DFT results

barium calcium selenide (BaCaSe2) in No. 123 was studied in RPA@r2SCAN, where its enthalpy of mixing ΔH_mix from the Fm-3m end members BaSe and CaSe equals 109.1 meV per atom.